Calculated properties

DFT (r2SCAN) run on NiHg (Pm-3m), (221) surface, no spin finished: work function = 4.56 eV
r2SCAN+rVV10 run on LiGa6Si (Cmc21), (110) surface (remark: perhaps lowered by a distortion) finished: γ_surf = 1.09 J/m²
DFT (r2SCAN) run on NbAl (P4/mmm) finished: density = 5.96 g/cc, energy above the convex hull of competing phases = 54 meV per atom, E_coh = 5.36 eV per atom, total density of states (TDOS) at EF = 0.51 per eV per atom
r2SCAN+rVV10 run on CuSiPS (R3m) finished: density = 3.66 g/cc, energy above the convex hull of competing phases = -6 meV per atom, E_coh = 4.31 eV per atom
hybrid DFT (HSE06) run on ZnGaAlSiN4 (I-4) finished: calculated E_gap = 4.49 eV
DFT (r2SCAN) run on HgAl2S2 (P-6m2), carriers: electrons, per-atom: 0.05 finished: Tc at 0.05 e/atom electron doping (r2SCAN) = 7.7 K, anisotropic Tc at a doping of 0.05 electrons per atom (r2SCAN) = 8.7 K, λ (r2SCAN, electron doping of 0.05 e/atom) = 0.75, Allen-Dynes logarithmic average frequency ωln for n-type doping of 0.05 carriers per atom, calculated with r2SCAN = 17.5 meV
r2SCAN+rVV10 run on BiNOF6 (Pa-3) finished: volume per atom = 13.9 A^3/atom
r2SCAN+rVV10 run on CsAu3 (P-62m), (0001)-oriented surface, alt. termination finished: γ_surf = 0.55 J/m²
DFT (r2SCAN) run on ScTi3C4 (Pm-3m) finished: density = 4.60 g/cc, energy above the convex hull of competing phases = 116 meV per atom, E_coh = 6.83 eV per atom, total density of states (TDOS) at EF = 0.26 per eV per atom
r2SCAN+U run on Cu2ZnPtO4 (Cmmm) finished: net spin moment = 0.00 μ_B/atom
phonons alone in r2SCAN, at 300 K run on Zr2NbBeB5 (P3m1) finished: electron mean free path λ at 300 K (r2SCAN) = 30.2 nm
DFT (r2SCAN) run on LaYTi2O5S2 (P4/nmm) (remark: without LO-TO splitting) finished: highest optical phonon frequency at Γ = 1026 1/cm
hybrid DFT (HSE06) run on Cs2Tl8LuAl9Ge10O40 (P-4) finished: calculated E_gap = 4.77 eV
HSEsol run on CsCuZnTiS4 (P2) finished: net spin moment = 0.00 μ_B/atom
hybrid DFT (HSE06) run on Cd2TeS (P-4m2) finished: minimum vertical separation between the two lowest conduction bands near the CBM (HSE06, up to 5 eV) = 2.42 eV, HSE06 mean effective mass m* of the heavier charge carrier = 0.40 m_e
DFT (r2SCAN) run on ScAl18N17 (P3m1) finished: minimum principal-axis plasma energy ħω_p,min = 0.00 eV, intermediate principal plasma energy normalized to the largest = 1, solar absorptance of a flat surface = 72 %, luminous transmittance in daylight (200 nm film) = 10 %, −ε1/ε2 at 555 nm = 0.00, reflectivity at 555 nm = 14 %
r2SCAN+U run on HgNiO2 (R-3m), temperature: 300 finished: relative weight of four-phonon processes in the scattering of heat-conducting phonons at 300 K (r2SCAN+U Boltzmann transport) = 8.8 %, Λ50 (r2SCAN+U phonon BTE, 300 K) = 61.7 nm
DFT (r2SCAN) run on La2MgO4 (P4_2/ncm) finished: heat of formation = -3.45 eV per atom
r2SCAN+U run on WO3 (I4_1md), (213)-oriented surface finished: γ_surf = 0.54 J/m²
DFT (r2SCAN) run on HfZrO4 (P-1) finished: κph,a (300 K, r2SCAN BTE) = 9.90 W m⁻¹ K⁻¹, lattice thermal conductivity along the b axis at 300 K (BTE, r2SCAN) = 10.74 W m⁻¹ K⁻¹, phonon thermal conductivity along the c axis at 300 K from r2SCAN Boltzmann transport calculations = 8.89 W m⁻¹ K⁻¹, phonon mean free path at 50% cumulative lattice thermal conductivity at 300 K (BTE, r2SCAN) = 36.0 nm, isotopically pure average lattice thermal conductivity at 300 K (r2SCAN, BTE) = 10.02 W m⁻¹ K⁻¹, 4ph scattering rate Γ_4ph normalised by the total rate for heat-carrying modes at 300 K (BTE with r2SCAN force constants) = 3.0 %
G0W0 with the Bethe-Salpeter equation (from r2SCAN) run on Tl2ZrTa2WO11 (P-1) (remark: estimated for the indirect exciton, with the direct one at 2.97 eV) finished: calculated optical gap E_opt from G_0W_0 plus the Bethe-Salpeter equation = 2.88 eV
DFT (r2SCAN) run on BaGeN2 (Cmce) finished: calculated E_gap = 2.70 eV
DFT (r2SCAN) run on Sn4Bi (R-3m) finished: volume per atom = 29.8 A^3/atom
DFT (r2SCAN) run on RuOsB4 (P-6m2) finished: absorption length at 30.4 nm (TDDFT) = 27.4 nm, absorption length at 58.4 nm (TDDFT) = 5.3 nm, reflectivity at 30.4 nm (TDDFT) = 1.48 %, reflectivity at 58.4 nm (TDDFT) = 42.9 %
r2SCAN+rVV10 run on In2SbP (I-42d) finished: heat of formation = -0.26 eV per atom
DFT (r2SCAN) run on NH4GaSiO4 (Pna21) finished: volume per atom = 9.7 A^3/atom
perturbation theory (r2SCAN) run on Rb2CdZn2Sn2Sb6 (I-42m), temperature: 600, bands: hse06, carriers: holes, doping: 19 finished: optical dielectric constant (AMSET input) = 18.9
r2SCAN's bands fitted to HSE06's (with spin-orbit coupling) run on GaAlTe2 (R3m), temperature: 600, bands: hse06, carriers: electrons, doping: 19 finished: bandgap of the input band structure (HSE06 with SOC) = 0.86 eV
DFT (r2SCAN) run on CuBe (P6_3/mmc) finished: density = 6.26 g/cc, energy above the convex hull of competing phases = 51 meV per atom, E_coh = 3.91 eV per atom, total density of states (TDOS) at EF = 0.26 per eV per atom
hybrid DFT (HSE06) run on ZrRuOsSi (P4/nmm) finished: calculated direct gap Eg^dir = 0.82 eV
DFT (r2SCAN) run on Dy2Fe2Te (P63/mmc) finished: volume per atom = 22.1 A^3/atom
hybrid DFT (HSE06) run on Ba4MgSnNb2O12 (R-3m) finished: calculated E_gap = 5.02 eV